Relaxed structures from a DFT study of the gas-phase ligand exchange MoHCl3 + BH3 → MoH2Cl2 + BH2Cl

They can include metastable forms and fragments. Learned potentials proposed many of the starting structures.

The reactants' complex (1 B, 3 Cl, 4 H and 1 Mo atoms, triplet), relaxed in ωB97X-D3(BJ):
9
pbc="F F F"
Mo -0.505 -0.656 0.212
Cl -2.692 -0.397 -0.236
Cl -0.304 -1.037 2.402
Cl -0.163 -2.564 -0.918
H 1.424 0.006 0.177
B 0.79 0.991 -0.287
H 1.448 1.894 -0.687
H 0.096 0.467 -1.225
H -0.094 1.296 0.562
